HSE06 hybrid DFT run on AlN, (Sc_Al + Hf_Al) complex, charge 0, spin 1/2, about C1 symmetry, nucleus: Al with 4 N at 1.86 to 1.92 Å, 3.05 Å from the atom with the most spin finished: ²⁷Al quadrupolar coupling constant = 3.30 MHz, EFG asymmetry parameter η = 0.65, N↑ − N↓ in the atom's Voronoi cell = 0.087 electrons, p contribution to the site's PAW-sphere spin magnetisation = 0.008 electrons, d-orbital spin population in the atom's PAW sphere = 0.010 electrons
HSE06 hybrid DFT run on sapphire (Al2O3), (Mg_Al + C_Al) complex, charge +2, spin 1, about C1 symmetry, nucleus: Al with 6 O at 1.79 to 2.01 Å, 3.3 Å from the atom with the most spin finished: ²⁷Al quadrupolar coupling constant = -4.52 MHz, EFG asymmetry parameter η = 0.49, N↑ − N↓ in the atom's Voronoi cell = -0.009 electrons, PAW-sphere s spin population of the atom = -0.003 electrons, p contribution to the site's PAW-sphere spin magnetisation = -0.005 electrons, d-orbital spin population in the atom's PAW sphere = -0.001 electrons